First-principles data

At the HSE06 hybrid DFT level, H interstitial near the interface of SiO$_{2}$ on the (0001) and (000-1) faces of 4H-SiC, model 3 (0.1 Å into the amorphous SiO2 from interface 2, the C face, (000-1), of 4H-SiC against SiO2, bonded to 1 C at charge +1, bonded to 1 Si at charge -1) (remark: one site in one model; its depth differs with its charge; this method missed its lab check) shows an effective correlation energy U (charge 0) of -1.52 eV.

According to HSE06 hybrid DFT, oxygen vacancy near the Al$_{2}$O$_{3}$/In$_{0.5}$Ga$_{0.5}$As(110) interface (2.5 Å into the amorphous Al2O3 from interface 2, the lower (110) face of In0.5Ga0.5As against Al2O3, at a site bonded to 3 Al) (remark: one site in one model; includes a wider rearrangement of the stack; not converged with the cell's size; a lower structure may be missing; this method missed its lab check) has an effective correlation energy U (charge +1) of -1.55 eV.

According to HISS, interstitial F near the a-Al$_{2}$O$_{3}$/a-InGaZnO$_{4}$ interface (6.3 Å into the amorphous InGaZnO4 from interface 2, bonded to 2 In at charge +1, bonded to 2 In + 1 Zn at charge -1) (remark: one site in one model; includes a wider rearrangement of the stack; involves a charge at which the stack's own anions bond to each other; the defect moves or rebonds away from this site; not converged with the cell's size; its depth differs with its charge; the same calculation in HSE06 missed its lab check) has an effective correlation energy U (charge 0) of -1.32 eV.

According to HISS, interstitial O near the interface of amorphous Al2O3 on amorphous SiO2 (2.0 Å into the amorphous Al2O3 from interface 1, bonded to 1 Al + 1 O at charge +1, bonded to 3 Al at charge -2) (remark: one site in one model; includes a wider rearrangement of the stack; not converged with the cell's size; its depth differs with its charge; the same calculation in HSE06 missed its lab check) has an effective correlation energy U (charge 0) of 1.05 eV and an effective correlation energy U (charge -1) of -0.28 eV.